First-principles data

When ScO(OH) (orthorhombic, Cmcm) is measured, the density is 3020 kg/m³. According to r²SCAN+rVV10, scandium oxide hydroxide (space group Cmc2_1) has a density of 3.09 g/cm³, an energy above competing phases of 15 meV/atom and a cohesive energy of 5.91 eV/atom. According to PBE, Ir2SiB2 (space group I4/mmm) has a density of 12.81 g/cm³, an energy above competing phases of 131 meV/atom, a cohesive energy of 6.57 eV/atom and a states at Fermi level of 0.31 per eV per atom. At the r²SCAN+rVV10 level, ThNiSi (space group I4_1md) shows a density of 9.17 g/cm³, an energy above competing phases of -31 meV/atom and a cohesive energy of 6.19 eV/atom. At the r2SCAN level, Pr2Co2Si2I (space group I4/mmm) shows a density of 6.24 g/cm³, an energy above competing phases of 42 meV/atom and a states at Fermi level of 0.27 per eV per atom. At the r2SCAN level, TlCuF3 (space group I4/mcm) shows a density of 7.50 g/cm³, an energy above competing phases of -32 meV/atom and a cohesive energy of 3.63 eV/atom. According to r2SCAN, Na4P4O8N4H4·2H2O (space group C2/c) has a density of 2.29 g/cm³, an energy above competing phases of 37 meV/atom and a cohesive energy of 4.34 eV/atom. According to r2SCAN, LaAlSi (space group P4/nmm) has a density of 4.83 g/cm³, a cohesive energy of 4.56 eV/atom and a states at Fermi level of 0.576 per eV per atom. At the r2SCAN level, LiYPtSb (space group F-43m) shows a density of 8.77 g/cm³, a cohesive energy of 4.29 eV/atom and a states at Fermi level of 0.736 per eV per atom. Experiment gives Zn2P2S6 (C2/m) a density of 3.207 g/cm³ (monoclinic, calculated from lattice parameters, X-ray). According to optB86b-vdW, zinc hexathiohypodiphosphate (space group C2/m) has a density of 3.22 g/cm³ and an energy above competing phases of 1 meV/atom. According to r2SCAN, ThScGe4 (space group Amm2) has a density of 7.47 g/cm³, an energy above competing phases of 39 meV/atom, a cohesive energy of 4.84 eV/atom and a states at Fermi level of 0.32 per eV per atom. According to r2SCAN, CuTiN2 (space group P63/mmc) has a density of 5.03 g/cm³, an energy above competing phases of 432 meV/atom, a cohesive energy of 5.08 eV/atom and a states at Fermi level of 0.65 per eV per atom. At the r²SCAN+rVV10 level, Nb3Rh2Bi2 (space group I4/mmm) shows a density of 10.39 g/cm³, a cohesive energy of 5.41 eV/atom and a states at Fermi level of 0.631 per eV per atom. At the r2SCAN level, BaNiGa (space group Pnma) shows a density of 5.71 g/cm³, an energy above competing phases of -10 meV/atom, a cohesive energy of 3.56 eV/atom and a states at Fermi level of 0.49 per eV per atom. At the r2SCAN level, DyBeSi (space group P6_3/mmc) shows a density of 6.36 g/cm³, an energy above competing phases of -54 meV/atom and a states at Fermi level of 0.41 per eV per atom. According to r2SCAN, PbBi2Zn2Ge4O14 (space group C2) has a density of 6.74 g/cm³ and a cohesive energy of 4.48 eV/atom. According to r²SCAN+rVV10, NbGeSb (space group P4/nmm) (ISPIN = 1) has a density of 8.39 g/cm³, a cohesive energy of 4.95 eV/atom and a states at Fermi level of 0.222 per eV per atom.